Ru(0001)/bcc Ta(110) CSL heterointerface containing Pd, one solute atom per 0.76 nm², with Ta strained 0.2% and -1.8% to fit a 6:5 surface-cell match at 19.5° rotation by GGA-PBEsol (remark: the same calculation in r2SCAN missed its lab check; an idealized interface, with no sites tried inside the Ta; the conductor would break within itself first) => effect of solute on work of separation, per solute atom, Rice-Wang (positive = cohesion-enhancing, negative = embrittling), Ru-side fracture surface carrying the solute -0.37 eV
In segregated to the coincidence interface between Cu(111) and C-terminated 3C-SiC(-1-1-1), A = 0.72 nm² per solute, coincidence lattice of 13:9 surface meshes, azimuthal rotation 13.9°, SiC strained by -1.4% and -1.4% by GGA-PBEsol (remark: the same calculation in r2SCAN missed its lab check; an idealized interface, with no sites tried inside the SiC; includes a transfer of charge that parted faces wouldn't have) => Δ(2γ_int) per solute atom in the Rice-Wang model, solute on the SiC fracture surface (negative = embrittling) -2.06 eV
As substituting for Si at the coincidence interface of Pnma NiSi(010) with Ta-terminated WC-type TaN(0001), A = 1.42 nm² per solute, coincidence lattice of 5:19 surface meshes, azimuthal rotation 7.4°, TaN strained by 3.5% and -3% by GGA-PBEsol (remark: the same calculation in r2SCAN missed its lab check; an idealized interface, with no sites tried inside the TaN; the conductor would break within itself first) => Δ(2γ_int) per solute atom in the Rice-Wang model, solute on the NiSi fracture surface (negative = embrittling) -0.97 eV
Bi at the Σ7 [-111] symmetric tilt boundary with a (321) boundary plane in bcc Mo, one segregated atom for every 0.93 nm² of boundary by RPBE (remark: only its sign in r2SCAN was checked against measurements) => Rice-Wang embrittlement energy per solute atom, signed negative for embrittlers and positive for cohesion enhancers, solute at its lowest-energy site on either fracture surface -2.82 eV
hcp-Ru STGB (20-21)[1-210] with S solute, one segregated atom for every 0.72 nm² of boundary by RPBE (remark: only its sign in r2SCAN was checked against measurements) => solute-induced change in the work of separation per solute atom in the Rice-Wang model, solute staying where cleavage leaves it (negative = embrittling) -2.47 eV
Zr at the Σ13 (510) symmetric tilt grain boundary about [001] in fcc Cu, one segregated atom for every 0.98 nm² of boundary by RPBE (remark: only its sign in r2SCAN was checked against measurements) => solute-induced change in the work of separation per solute atom in the Rice-Wang model, solute staying where cleavage leaves it (negative = embrittling) 1.45 eV
Zr segregant at the coincidence interface between Mo(110) and β-Si3N4(0001), A = 1.05 nm² per solute, coincidence lattice of 15:2 surface meshes, azimuthal rotation 19.5°, Si3N4 strained by 3.6% and 1.5% by RPBE (remark: the same calculation in r2SCAN missed its lab check; an idealized interface, with no sites tried inside the Si3N4; the fracture surfaces are metastable; the parted face has a broken bond, near which the guest sits; includes a transfer of charge that parted faces wouldn't have) => Δ(2γ_int) per solute atom in the Rice-Wang model, solute on the Si3N4 fracture surface (negative = embrittling) -1.59 eV
W_Ni at the NiAl(110)/α-quartz SiO2(0001) coincidence interface with O-terminated SiO2, A = 1.74 nm² per solute, coincidence lattice of 15:8 surface meshes, azimuthal rotation 30°, SiO2 strained by 2.9% and 0.8% by r²SCAN (remark: this method missed its lab check; an idealized interface, with no sites tried inside the SiO2; the partner has distorted; the conductor would break within itself first; the fracture surfaces are metastable; the bare oxygen-rich face may have a lower form) => Δ(2γ_int) per solute atom in the Rice-Wang model, solute on the NiAl fracture surface (negative = embrittling) 0.10 eV, change in work of separation per unit area, solute on the NiAl fracture surface 0.01 J m-2
H at the coincidence interface of Cu(111) with Al-terminated wurtzite AlN(0001), one solute atom per 0.72 nm², matched at 13:9 surface cells, rotated by 13.9°, AlN strained by -2.2% and -2.2% by RPBE (remark: the same calculation in r2SCAN missed its lab check; an idealized interface, with no sites tried inside the AlN; the conductor would break within itself first) => effect of solute on work of separation, per solute atom, Rice-Wang (positive = cohesion-enhancing, negative = embrittling), Cu-side fracture surface carrying the solute -0.30 eV
Mo in place of Si at the coincidence-lattice heterointerface of C54 TiSi2(001) and Si-terminated 3C-SiC(111), one solute atom per 0.59 nm², matched at 3:7 surface cells, rotated by 10.7°, SiC strained by 1.6% and 1%, with a the shortest axis and c the longest by RPBE (remark: the same calculation in r2SCAN missed its lab check; an idealized interface, with no sites tried inside the SiC) => Δ(2γ_int) per solute atom in the Rice-Wang model, solute on the TiSi2 fracture surface (negative = embrittling) 0.68 eV
Pd impurity at the coincidence-matched Cu(111)/bilayer-graphene heterointerface, interfacial area of 0.66 nm² per solute, 12:13 surface-cell matching, rotated 16.1°, strains of -1.5% and -1.5% applied to the graphene by r2SCAN+rVV10 (remark: the same calculation in r2SCAN missed its lab check; an idealized interface, with no sites tried inside the graphene) => Rice-Wang work-of-separation change ΔW_sep per segregated atom ending up on the exposed graphene (positive if strengthening) 3.53 eV, work-of-separation change per unit area (solute on the graphene free surface after fracture) 0.86 J m-2
interfacial Pd at coincident Mo(110)/TiN(001), A = 0.84 nm² per solute, coincidence lattice of 12:10 surface meshes, azimuthal rotation 26.2°, TiN strained by -1.9% and -4.1% by r²SCAN (remark: this method missed its lab check; an idealized interface, with no sites tried inside the TiN; the fracture surfaces are metastable) => Δ(2γ_int) per solute atom in the Rice-Wang model, solute on the TiN fracture surface (negative = embrittling) 1.95 eV, change in work of separation per unit area, solute on the TiN fracture surface 0.37 J m-2
Ni segregant at the coincidence interface between Ir(111) and β-Si3N4(0001), A = 1.60 nm² per solute, coincidence lattice of 25:3 surface meshes, azimuthal rotation 30°, Si3N4 strained by 3.2% and 3.2% by RPBE (remark: the same calculation in r2SCAN missed its lab check; an idealized interface, with no sites tried inside the Si3N4; the fracture surfaces are metastable; includes a transfer of charge that parted faces wouldn't have) => Δ(2γ_int) per solute atom in the Rice-Wang model, solute on the Si3N4 fracture surface (negative = embrittling) 1.09 eV
interstitial boron at the coincidence interface of NiAl(110) and wurtzite AlN(000-1) with N termination, A = 0.93 nm² per solute, coincidence lattice of 8:11 surface meshes, azimuthal rotation 12.4°, AlN strained by 3.7% and -2.7% by GGA-PBEsol (remark: the same calculation in r2SCAN missed its lab check; an idealized interface, with no sites tried inside the AlN; the fracture surfaces are metastable; the conductor would break within itself first; includes a transfer of charge that parted faces wouldn't have) => Δ(2γ_int) per solute atom in the Rice-Wang model, solute on the AlN fracture surface (negative = embrittling) -4.52 eV
Zn substituting for Ir at the Σ5 (310)[001] symmetric tilt grain boundary in CsCl-type IrAl, one solute atom per 0.85 nm² by r²SCAN (remark: not checked against measurements) => Rice-Wang embrittlement energy per solute atom, signed negative for embrittlers and positive for cohesion enhancers, solute at its lowest-energy site on either fracture surface -1.07 eV, Δ(2γ_int), solute at its most stable site on either fracture surface -0.20 J m-2, FS segregation energy of the solute from a substitutional site in bulk IrAl, minimum-energy site on either fracture surface (negative = bound) -2.15 eV
Cu impurity at the coincidence interface of (110)-oriented Mo and (0001)-oriented Ti, one solute atom per 1.05 nm², with Ti strained 1.4% and -0.6% to fit a 15:14 surface-cell match at 0.4° rotation by r²SCAN (remark: this method missed its lab check; an idealized interface, with no sites tried inside the Ti; the partner has distorted; may depend strongly on the coverage; the host has moments that may be an artifact) => effect of solute on work of separation, per solute atom, Rice-Wang (positive = cohesion-enhancing, negative = embrittling), Ti-side fracture surface carrying the solute 0.79 eV, change in work of separation per unit area (solute on the Ti fracture surface) 0.12 J m-2